Computed values

At the PBEsol level, the (010) GeRhTa surface in Pnma (t<sub>film</sub> = 7.7 Å) shows a surface formation energy of 2.64 J m⁻². At the r2SCAN level, the (001) CuPd<sub>2</sub>Zr surface in Pmmn (t<sub>film</sub> = 9.7 Å) shows a surface formation energy of 1.92 J m⁻². At the PBEsol level, the (100) surface of LaAg2Si2 in I4/mmm (8.5 Å film) shows a density of states N(E) averaged over approximately E<sub>F</sub> ± 0.2 eV of 0.507 states/eV per atom. At the PBEsol level, a neutral Mg interstitial in MgHgZnS3 in P3m1 (48-atom cell, from the pure elements) shows a formation energy of 0.11 eV. According to r2SCAN+rVV10, the (100) Br<sub>5</sub>NiRb<sub>2</sub> surface in I4mm (t<sub>film</sub> = 18.6 Å) has a maximum local spin moment of 0.938 μ_B. At the HSE03 level, the (11-20) HfN<sub>4</sub>NbZr<sub>2</sub> surface in R3m (t<sub>film</sub> = 4.8 Å) shows an E<sub>vac</sub> − E<sub>F</sub> of 3.26 eV. At the PET-OMat-S (machine-learned potential) level, Ba3PbCa4Te8 in I4/mmm shows an incompressibility of 33 GPa. According to MACE-MPA-0 (machine-learned potential), the (010) surface of NdSBr in P21/c (7.0 Å film) has a surface formation energy of 0.74 J m⁻². According to HSE06, Cu4La3SbO4S2Se2 in I4mm has a calculated band gap of 2.58 eV. At the r2SCAN level, neutral Ti<sub>Te</sub> (next to 3 Hf) in a sheet of Hf<sub>2</sub>Te<sub>6</sub>Ti (supercell of 27 atoms) (remark: doubtful) shows an E<sub>vac</sub> − E<sub>F</sub> of 4.71 eV. According to HISS, N<sub>2</sub>W in P6<sub>4</sub>22 has a calculated minimum direct band gap of 2.222 eV. At the MS-B86bl level, the (100) AlMg<sub>4</sub>Pd surface in I422 (t<sub>film</sub> = 6.7 Å) shows a surface formation energy of 0.93 J m⁻². At the HSE06+D3(BJ) level, Ru<sub>Ga</sub> in β-GaSe in P6<sub>3</sub>/mmc (site fraction 1/16) (remark: doubtful: it includes the strain energy of another functional's geometry) shows a substitution energy E<sub>sub</sub> of 2.74 eV. At the r2SCAN level, Br<sub>6</sub>Hg<sub>2</sub>KNa in R-3 shows an enthalpy of formation of -1.18 eV atom⁻¹. According to r2SCAN+SOC, As<sub>Ru</sub> in Ru (site fraction 1/36) (remark: doubtful: it includes the strain energy of another functional's geometry) has a substitution energy E<sub>sub</sub> of 0.80 eV. According to HSE06, Ge<sub>As</sub> in monazite-type AsLaO<sub>4</sub> (site fraction 1/4) has a calculated widest band gap in the vicinity of the Fermi level of 4.024 eV, a calculated highest occupied to lowest unoccupied eigenvalue gap of 2.264 eV, a net spin magnetisation per cell of 1 μ_B and a maximum local spin moment of 0.752 μ_B. According to HSE06, a neutral W vacancy (next to 6 Se) in W2MoSe2Te4 in P3m1 (36-atom cell) (remark: doubtful: the moment doesn't fit the electron count, so bands are partly filled on this k-mesh) has a calculated highest occupied to lowest unoccupied eigenvalue gap of 0.000 eV, a net spin magnetisation per cell of 1.5 μ_B and a maximum local spin moment of 0.173 μ_B. At the r2SCAN level, a (110) film of Ca<sub>4</sub>Pd<sub>5</sub>Zr (parent-cubic {110} orientation, thickness of about 10 Å, with replacement of the outermost calcium by cadmium) shows a calculated band gap of 0.00 eV. According to LDA (VWN), neutral V<sub>Zn</sub> (next to 12 Zn) in AlZn<sub>7</sub> in Fm-3m (supercell of 32 atoms) has a density of states N(E) averaged over approximately E<sub>F</sub> ± 0.4 eV of 0.310 states/eV per atom. At the PBEsol level, Co<sub>Al</sub> in C54 Al<sub>2</sub>Ru (site fraction 1/16) shows a calculated highest occupied to lowest unoccupied eigenvalue gap of 0.000 eV. At the PET-MAD-S 1.6 (machine-learned potential) level, MoRhZr2 in Fm-3m shows an incompressibility of 145 GPa. At the HISS level, the (110) FePdRhZn surface in F-43m (t<sub>film</sub> = 6.3 Å) shows a magnetization M of 1.09 μ_B/atom. At the PET-OMAD-S (machine-learned potential) level, Al<sub>2</sub>NbRh in P4/mmm shows a G<sub>VRH</sub> of 80.33 GPa, a Hill-averaged Young's modulus of 207.0 GPa, an elastic stiffness constant C<sub>11</sub> of 273.4 GPa, an elastic stiffness constant C<sub>12</sub> of 98.85 GPa, an elastic stiffness constant C<sub>13</sub> of 129.6 GPa and an elastic stiffness constant C<sub>33</sub> of 208.9 GPa. At the HSE06 level, Ta3NbO10 in Pm (remark: doubtful: it includes the strain energy of another functional's geometry) shows a mixing energy relative to Ta<sub>2</sub>O<sub>5</sub> and Nb<sub>2</sub>O<sub>5</sub> in the Pbam structure of 0.773 meV atom⁻¹.